Computed values

The reaction OH* + PhCOOH → C7H5O2* + H2O (PhCOOH = benzoic acid) on non-crystalline SiO2 with 4.1 surface OH groups per square nanometer (surface cell area 1.45 nm²) was studied in rev-vdW-DF2//r2SCAN+rVV10 (remark: not checked against measurements; one patch of a glass that a learned potential made; the slab has a lower form), where its reaction energy to the adsorbed products, relative to the separated reactants equals -0.76 eV, its overall reaction energy, separated reactants to separated products equals -0.12 eV and its energy required to desorb the gaseous product equals 0.64 eV.
Within RPBE//rev-vdW-DF2, CHCHO(a) → CCHO(a) + H(a) on the Mo(321) facet (remark: not checked against measurements) is found to have a ΔE_rxn (species adsorbed separately) of -0.55 eV.
Within optB88-vdW//rev-vdW-DF2, CH3CHC(a) → CH2CHC(a) + H(a) on the Rh(111) facet (remark: not checked against measurements) is found to have a ΔE_rxn (species adsorbed separately) of 0.15 eV.
Within rev-vdW-DF2, CCCC(a) → CCC(a) + C(a), RhAl(110), Al/Rh termination (remark: not checked against measurements) is found to have a ΔE_rxn (species adsorbed separately) of 1.37 eV.
Within rev-vdW-DF2, the reaction Ru(Cp)* → Ru(cyclo[CCHCHCHCH])* + H* on Ru(0001) precovered with 3.9 O per nm² (supercell area of 1.02 nm²) (remark: this method puts whole depositions too far uphill) is found to have a ΔE_rxn (species adsorbed separately) of 0.53 eV.
Within rev-vdW-DF2, the elementary step SiH2N(C(CH3)(NCH3))(CH3)* → SiH2* + Me-amd* over Si-terminated IrSi(011) in the b < a < c setting (Me-amd: N,N'-dimethylacetamidinate) (remark: not checked against measurements) is found to have a ΔE_rxn (species adsorbed separately) of -0.06 eV.
Within rev-vdW-DF2, H loss from cyclo[CH(SiH)CHCHCHCH]* to the surface, giving cyclo[CH(Si)CHCHCHCH]* + H*, on Co/Si-terminated CoSi(100) (remark: not checked against measurements) is found to have a ΔE_rxn (species adsorbed separately) of 0.28 eV.
*AlHI → *AlI + *H on theta-CuAl2(001) (Al-terminated) was studied in optB88-vdW//rev-vdW-DF2 (remark: this method puts whole depositions too far uphill), where its ΔE_rxn (species adsorbed separately) equals 0.17 eV.
the surface reaction CH3O_ads → HCHO_ads + H_ads on NiAl(110), Al/Ni termination was studied in optB88-vdW//rev-vdW-DF2 (remark: not checked against measurements), where its ΔE_rxn (species adsorbed separately) equals 0.67 eV.
CH3CH(ads) → CH3(ads) + CH(ads) on ZrSi2(021) (Si termination, axis order c < a < b) was studied in optB88-vdW//rev-vdW-DF2 (remark: not checked against measurements), where its ΔE_rxn (species adsorbed separately) equals -0.79 eV.
the surface reaction CH3O_ads → HCHO_ads + H_ads on TiN(100), N/Ti termination was studied in optB88-vdW//rev-vdW-DF2 (remark: not checked against measurements), where its ΔE_rxn (species adsorbed separately) equals 1.24 eV.
The reaction Si-O + H2O → Si-OH + H-O of one molecule with one Si-O bond in B-doped silica glass with B/Si = 4/15 (simulated as Si30B8O72) (minimum from a search over such bonds) was studied in r2SCAN on r2SCAN+rVV10 geometries (remark: the same calculation in r2SCAN+rVV10 missed its lab check on reaction energies; the glass is a bond-switching model), where its ΔEr with respect to the isolated gas molecule and the empty glass host (exothermic if < 0) equals -0.64 eV.
the reaction CH3C(CH)NC(CH3)NC(CH2)CH2* → CH3C(C)NC(CH3)NC(CH2)CH2* + H* on Cu(111) was studied in rev-vdW-DF2 (remark: not checked against measurements), where its ΔE_rxn (species adsorbed separately) equals 1.02 eV.
The reaction O-H* + Hf(MeCp)2Me(OMe) → O-Hf(MeCp)2Me* + MeOH (Hf(MeCp)2Me(OMe) = methoxo(methyl)bis(methylcyclopentadienyl)hafnium) on non-crystalline TiO2 with 4.1 surface OH groups per square nanometer (surface cell area 1.46 nm²) was studied in ωB97M-V//r2SCAN+rVV10 (remark: not checked against measurements; one patch of a glass that a learned potential made), where its reaction energy to the adsorbed products, relative to the separated reactants equals -1.61 eV, its overall reaction energy, separated reactants to separated products equals -1.26 eV and its energy required to desorb the gaseous product equals 0.34 eV.
The reaction O-H* + Ru(EtCp)2 → O-Ru(EtCp)* + EtCpH (Ru(EtCp)2 = bis(ethylcyclopentadienyl)ruthenium) on hydroxylated monoclinic ZrO2(-111), with 4.5 bridging OH per nm² (1.33 nm² cell) was studied in HSE06-D3(BJ)//r2SCAN+rVV10 (remark: not checked against measurements), where its reaction energy to the adsorbed products, relative to the separated reactants equals 0.22 eV, its overall reaction energy, separated reactants to separated products equals 1.94 eV, its energy of the separated products relative to the separated reactants, with surface annealing equals 1.20 eV and its energy required to desorb the gaseous product equals 1.72 eV.
Within r2SCAN+rVV10//rev-vdW-DF2, the Langmuir–Hinshelwood reaction between MoCl4* and H* giving MoCl3* and HCl* on Mo/N-terminated beta-Mo2N(001) (remark: this method puts whole depositions too far uphill; may include the slab's own magnetism) is found to have a ΔE_rxn (species adsorbed separately) of 2.61 eV.
The reaction O-H* + Ru(EtCp)2 → O-Ru(EtCp)* + EtCpH (Ru(EtCp)2 = bis(ethylcyclopentadienyl)ruthenium) on amorphous WO3 surface bearing 4.1 OH groups per square nanometer, a model of the native oxide on W metal (surface cell area 1.46 nm²) was studied in HSE06-D3(BJ)//r2SCAN+rVV10 (remark: not checked against measurements; one patch of a glass that a learned potential made), where its reaction energy to the adsorbed products, relative to the separated reactants equals -0.38 eV, its overall reaction energy, separated reactants to separated products equals 0.85 eV and its energy required to desorb the gaseous product equals 1.23 eV.
The reaction O-H* + Hf(NMe2)4 → O-Hf(NMe2)3* + HNMe2 (with further changes of bonds; Hf(NMe2)4 = tetrakis(dimethylamido)hafnium) on a-Si2N2O (NH2: 1.7 nm⁻², OH: 3.4 nm⁻², NH: 3.4 nm⁻²) (surface cell area 1.18 nm²) was studied in optB88-vdW//r2SCAN+rVV10 (remark: not checked against measurements; its edge-sharing tetrahedra may be unusually reactive; one patch of a glass that a learned potential made; other bonds change too; the slab has a lower form), where its reaction energy to the adsorbed products, relative to the separated reactants equals -2.28 eV, its overall reaction energy, separated reactants to separated products equals -1.70 eV and its energy required to desorb the gaseous product equals 0.58 eV.
Within rev-vdW-DF2 on r2SCAN+rVV10 geometries, the reaction Ta-O + H2O → Ta-OH + H-O of one molecule with one Ta-O bond in Ta2O5 in non-crystalline form (mean of representative bonds, n = 3) (remark: the same calculation in r2SCAN+rVV10 missed its lab check on reaction energies; a learned potential made the glass; the search is unsure in glasses with a metal; at some sites the attacked bond doesn't fully break) is found to have a ΔEr with respect to the isolated gas molecule and the empty glass host (exothermic if < 0) of 0.27 eV.
the surface reaction CH3NH2_ads → CH3NH_ads + H_ads on Al3Sc(111), Al/Sc termination was studied in RPBE//rev-vdW-DF2 (remark: not checked against measurements), where its ΔE_rxn (species adsorbed separately) equals -0.08 eV.
the reaction W((CH3)3CN)2* → W(CH3C(CH2)(CH3)N)((CH3)3CN)* + H* on W(110) was studied in r2SCAN+rVV10//rev-vdW-DF2 (remark: this method puts whole depositions too far uphill; a ligand is bound by another atom than usual), where its ΔE_rxn (species adsorbed separately) equals -1.08 eV.
Within rev-vdW-DF2, the reaction CoCp(CO)2* → Co(cyclo[CCHCHCHCH])(CO)2* + H* on Co(0001) (remark: this method puts whole depositions too far uphill) is found to have a ΔE_rxn (species adsorbed separately) of -0.09 eV.
Within rev-vdW-DF2 on r2SCAN+rVV10 geometries, the reaction Si-N + HF → Si-F + H-N of one molecule with one Si-N bond in Si3N4 in non-crystalline form (single typical site: bond length 1.75 Å, Si under attack with 4 N neighbors, departing N with 3 Si neighbors and angles to the bond of 113° and 123°) (remark: the same calculation in r2SCAN+rVV10 missed its lab check on reaction energies; a learned potential made the glass; other bonds change too; the molecule splits at another bond first; the attacked bond doesn't fully break) is found to have a ΔEr with respect to the isolated gas molecule and the empty glass host (exothermic if < 0) of 0.02 eV.
the step in which adsorbed CH3C and adsorbed O react to give adsorbed CH2C and adsorbed OH on Ir(211) was studied in r2SCAN+rVV10//rev-vdW-DF2 (remark: not checked against measurements), where its ΔE_rxn (species adsorbed separately) equals 0.03 eV.
the reaction cyclo[CH2CH2CH2CH2CH2CH]* → cyclo[CH2CH2CH2CH2CHCH]* + H* on Si-terminated TiSi(210) (axes b < c < a) was studied in rev-vdW-DF2 (remark: not checked against measurements), where its ΔE_rxn (species adsorbed separately) equals 0.29 eV.
Within rev-vdW-DF2//r2SCAN+rVV10, the reaction NH3(g) → NH2* + H* (dissociative adsorption; NH2 goes to the Ga atom and H to the N atom) at two bonded surface atoms (bare Ga and bare N) on clean GaN(10-10) with one In atom substituted at the nearest same-type surface site not bonded to the reaction site (1.32 nm² supercell) (remark: not checked against measurements) is found to have an E(product) − E(separated reactants) of -2.39 eV.
The reaction Si-CH3 + HCl → Si-Cl + CH4 of one molecule with one Si-CH3 bond in Si27C18O45H54 model of porous organosilicate glass (SiCOH) with two methyls for every three silicon atoms (one bond chosen as representative, 1.83 Å long, coordination 3 O + 1 C at the attacked Si and 3 H + 1 Si at the leaving C, angles to the bond at that C 110°, 111°, 111°) was studied in rev-vdW-DF2 on r2SCAN+rVV10 geometries (remark: the same calculation in r2SCAN+rVV10 missed its lab check on reaction energies; the glass is a bond-switching model), where its reaction energy ΔE (from the isolated molecule and bare glass, byproduct released as gas, negative if favorable) equals -0.85 eV.
the reaction SiClF3* → SiF3* + Cl* on Si-terminated CoSi2(111) was studied in r2SCAN+rVV10//rev-vdW-DF2 (remark: not checked against measurements), where its ΔE_rxn (species adsorbed separately) equals -0.97 eV.
The reaction Si3H8(g) → Si2H5* + SiH3* (dissociative adsorption) at the two atoms of one dimer (bare Ge and bare Ge) on Ge(001)-(2×1) with all other surface sites capped by Cl (2.56 nm² supercell) was studied in RPBE//r2SCAN+rVV10 (remark: not checked against measurements; one fragment hasn't reached its own site; other bonds change too), where its E(product) − E(separated reactants) equals 0.84 eV.
The reaction B-N + H2O → B-OH + H-N of one molecule with one B-N bond in amorphous SiBCN with 8 at.% H (Si28B24N54C8H10 model) (one reaction site selected for a low transition state, bond length 1.45 Å, 3 N on the attacked B, 1 H and 2 B on the leaving N, angles to that bond at N of 104° and 118°) was studied in rev-vdW-DF2 on r2SCAN+rVV10 geometries (remark: the same calculation in r2SCAN+rVV10 missed its lab check on reaction energies; the glass is a bond-switching model; this glass's gap and easiest reactions may be those of defects; the attacked bond doesn't fully break), where its ΔEr with respect to the isolated gas molecule and the empty glass host (exothermic if < 0) equals -2.03 eV.
Within RPBE//rev-vdW-DF2, Al(CH3)2F(ads) → Al(CH3)F(ads) + CH3(ads) on γ-TiAl(110) with Al termination (remark: this method puts whole depositions too far uphill) is found to have a ΔE_rxn (species adsorbed separately) of -0.09 eV.
Within HSE06-D3(BJ)//r2SCAN+rVV10, the reaction Sn (second layer) + Ge (top layer) → Sn (top layer) + Ge (second layer) (direct exchange between the top two layers; the two bonded atoms swap places directly, with no adatom or vacancy to help) on clean Si(001)-2×1 terminated by a monolayer of Ge (2.36 nm² supercell) (remark: not checked against measurements; a bare dimer is flat rather than buckled in some state) is found to have a reaction energy, E(products) − E(reactants) of -0.23 eV and a ΔE to the best-site product found of -0.36 eV.